Simulation summary

Compound; Space group; System; Method; Result
NbTi3Si4; Pmmm; -; PET-MAD-S 1.6 (machine-learned potential); min. optical phonon freq. at Γ (imag. as negative) -68.96 1/cm
silicon-XII; -; +0.5% [0001] uniaxial strain; PET-OMAD-S (machine-learned potential); min. optical phonon freq. at Γ (imag. as negative) 114.7 1/cm
palladium diarsenide; I4/mmm; -; vdW-DF-cx; min. optical phonon freq. at Γ (imag. as negative) 51.34 1/cm
Li2MgZrO4; I-4m2; -; DFT (PBEsol); "min. optical phonon freq. at Γ (imag. as negative) -64.85 1/cm; average high-frequency dielectric constant 4.038; n_∞ (orientational average) 2.010; optical anisotropy Δn (n_e − n_o) 0.029"
CoCuAl2; P4mm; -; MACE-MPA-0 (machine-learned potential); min. optical phonon freq. at Γ (imag. as negative) 145.1 1/cm
LiSbS2; P3m1; -; MACE-MPA-0 (machine-learned potential); min. optical phonon freq. at Γ (imag. as negative) 98.48 1/cm
BaSrSi4; P2/m; -; DFT-LDA; min. optical phonon freq. at Γ (imag. as negative) 102.8 1/cm
ordered GaP0.25As0.75; Amm2; (001)-plane biaxial strain: +3%; DFT (PBEsol); min. optical phonon freq. at Γ (imag. as negative) 61.54 1/cm